Calculations on a Sn substitutional on Ga in Sr$_2$RuGa$_6$ (P$\bar{3}$) (1-in-18 replacement) with HSE06 yield a DOS within ~0.4 eV of E$_F$ of 0.320 states/eV per atom.
Calculations on a (100) slab of SrMg$_2$Zn$_2$ (I4/mmm) (film thickness 13.3 Å) with HSEsol yield a work function φ of 3.35 eV.
With rev-vdW-DF2, we obtain for Hf3Te2 (I4/mmm) a DOS within ~0.4 eV of E$_F$ of 0.607 states/eV per atom.
Calculations on a neutral H vacancy defect (site 2 of 3) in LiYB$_4$H$_{16}$ (P$\bar{4}$2m) (44-atom simulation cell) with rMS-RPBEl yield a calculated largest energy gap near the Fermi level of 2.662 eV and a calculated energy gap between occupied and unoccupied states of 1.826 eV.
Calculations on ErSCl (Pmmn) with rVV10 yield a largest on-site spin moment of 2.829 Bohr magnetons.
Calculations on a neutral Cd-on-Zn antisite in Mg2CdZnO4 (P-4m2) (32-atom cell) with HSE06 yield a mean radial shift ⟨Δr⟩ of the defect's first neighbours (negative if inward) of 0.163 angstrom and a greatest distance moved by any host atom of 0.167 angstrom.
With PBEsol, we obtain for a (010) slab of Ru$_3$Pt$_2$Ni (Cm) (film thickness 4.1 Å) a work function φ of 4.93 eV.
With optB88-vdW, we obtain for the (100) surface of YMnPdSi2 (I-4m2) (4.0 Å film) a work function φ of 3.94 eV.
Calculations on Pd$_2$Te$_2$SeS (P3m1) with r2SCAN+D3(BJ) yield a DOS within ~0.2 eV of E$_F$ of 0.387 states/eV per atom.
With PBEsol, we obtain for a Br substitutional on S (site 3 of 3) in MgLa$_3$AlS$_7$ (P6$_3$) (1-in-14 replacement) (remark: doubtful) a net magnetic moment of the simulation cell (spin only) of 0.296 Bohr magnetons and a largest on-site spin moment of 0.026 Bohr magnetons.
Calculations on a thin film exposing the (001) face of WAl (film thickness ~12 Å, {100}-oriented with respect to the parent cubic axes, Pt in place of the outermost Al) with PBEsol yield a DOS within ~0.2 eV of E$_F$ of 0.771 states/eV per atom.
With r2SCAN+rVV10, we obtain for the (100) surface of Ti6CoCu (I4/mmm) (6.3 Å film) a calculated band gap of 0.00 eV.
Calculations on a neutral Si vacancy in Ti4Co7Si6 (Im-3m) (34-atom cell, from the pure elements) with HSE06 (remark: doubtful: it includes the strain energy of another functional's geometry) yield a defect formation energy of 3.35 eV.
Calculations on Sr$_2$FeRuO$_6$ (Fm$\bar{3}$m) with WC yield a net spin moment of 0.62 μ_B/atom.
Calculations on a neutral H interstitial in Hf3NbV8 (Cm) (36-atom cell) with LDA (remark: doubtful: the cells may differ in a second way, such as a distortion that only some of them made, so their differences needn't come from the stated change) yield a DOS within ~0.4 eV of E$_F$ of 1.513 states/eV per atom.
Calculations on BaCa3Pt6Cu2 (R3m) with PBEsol yield a bulk modulus K of 124 GPa.
Calculations on HfZr4Zn5 (P4/mmm) with optB88-vdW yield a DOS within ~0.2 eV of E$_F$ of 0.259 states/eV per atom.
With HSE06, we obtain for Sc$_2$V$_2$As$_3$PO$_{16}$ (Cm) a largest on-site spin moment of 1.870 Bohr magnetons.
With HSE06, we obtain for Ti$_3$VC$_2$N$_2$ (Cm) (remark: doubtful: it includes the strain energy of another functional's geometry) a formation enthalpy of -1.30 eV atom⁻¹.
Calculations on a Si substitutional on N (next to 1 Al, 2 Ga and 1 In) in InGaAlN$_3$ (Cc) (4.17% Si substitution) with MVS yield a net magnetic moment of the simulation cell (spin only) of 0.997 Bohr magnetons and a largest on-site spin moment of 0.225 Bohr magnetons.
Calculations on a (110) slab of TiNbV (P4/nmm) (film thickness 4.5 Å) with r2SCAN yield an E$_{surf}$ of 2.15 J/m².
Calculations on a neutral Al self-interstitial in Ag$_2$Al (P$\bar{6}$2m) (Al-rich limit, 27-atom supercell) with PET-OMAD-S (machine-learned potential) yield a defect formation energy of 3.10 eV.
Calculations on a Pb substitutional on In (11-fold site) in ZrPtIn$_5$ (P4/mmm) (1-in-20 replacement) with r2SCAN+SOC yield a substitution energy of 0.96 eV.
With PET-OMAD-S (machine-learned potential), we obtain for a Li substitutional on Cu in SrAu$_4$CuGa$_2$ (R$\bar{3}$m) (1-in-4 replacement) a substitution energy of -1.19 eV.